Calculated properties

crystal & symmetry & case & method & remark & γ_surf [J/m²] \\
\hline
AgHg₂InS₄ & Cm & (010) face, film 6.2 angstroms in thickness & PBEsol & - & 0.27 \\
MgHf4InN2 & P-6m2 & (11-20) surface, 4.8 Å film & HSE06 & doubtful: it includes the strain energy of another functional's geometry & 1.83 \\
NbVSi & Pnma & (001) face, film 11.8 angstroms in thickness & r2SCAN & - & 2.94 \\
NbVO₅ & P2₁/m & (010) face, film 9.2 angstroms in thickness & OFR2 & doubtful: it includes the strain energy of another functional's geometry & 0.79 \\
LaYAg2 & Fm-3m & (110) surface, 5.2 Å film & r2SCAN & - & 0.91 \\
Sb3Te2 & R-3m & (10-11) surface, 10.9 Å film & HSE06 & doubtful: it includes the strain energy of another functional's geometry & 0.23 \\
VRh₂Ga & I4/mmm & (100) face, film 3.9 angstroms in thickness & HISS & doubtful: it includes the strain energy of another functional's geometry & 2.08 \\
MoZn₃ & P6₃/mmc & (0001) face, film 4.4 angstroms in thickness & SG4 & doubtful: it includes the strain energy of another functional's geometry & 1.77 \\
Y₃Ag₂In & P4/mmm & (101) face, film 10.3 angstroms in thickness & PBEsol & - & 1.32 \\
SrCuBiS₃ & P2₁/m & (010) face, film 3.9 angstroms in thickness & PBEsol & - & 0.51 \\
Sn₂HgS₃ & I4/mmm & (001) face, film 17.7 angstroms in thickness & r2SCAN & - & 0.24 \\
Ru6Pt & R-3m & (10-11) surface, 9.3 Å film & r2SCAN+SOC & - & 2.90 \\
Sc₂Ru₃Al & Cmmm & (100) face, film 4.3 angstroms in thickness & PBEsol & - & 2.18 \\
AgIn₂PSe₂ & I4̄m2 & (100) face, film 4.2 angstroms in thickness & PBEsol & - & 0.41 \\
bismuth niobate & C2/c & (010) face, film 5.6 angstroms in thickness & HSE06 & - & 0.71 \\
ScPd₂AgGa₂ & P3̄m1 & (112̄0) face, film 8.8 angstroms in thickness & HISS & doubtful: it includes the strain energy of another functional's geometry & 1.34 \\
scandium(III) telluride & R3̄ & (112̄0) face, film 10.6 angstroms in thickness & HSE06 & - & 0.53 \\
Zn₂ZrGe₂ & Cmcm & (001) face, film 5.7 angstroms in thickness & r2SCAN+SOC & doubtful: it includes the strain energy of another functional's geometry & 1.40 \\
copper indium sulfide & Pnma & (100) face, film 19.2 angstroms in thickness & HSE06 & - & 0.22 \\
YbNiGa & Pnma & (001) face, film 11.0 angstroms in thickness & PBEsol & - & 1.49 \\
Y₃Sb₂S & P3̄m1 & (101̄0) face, film 14.4 angstroms in thickness & r2SCAN+D3(BJ) & - & 1.58 \\
ScPb₂BiO₆ & P2₁/c & (010) face, film 11.7 angstroms in thickness & PBEsol & - & 0.91 \\
Au₆Zn₈Ga & R3̄ & (101̄1) face, film 11.9 angstroms in thickness & HSE06 & doubtful: it includes the strain energy of another functional's geometry & 0.93 \\
MgGa₂ & P6₃/mmc & (0001) face, film 6.8 angstroms in thickness & optB88-vdW & doubtful: it includes the strain energy of another functional's geometry & 1.14 \\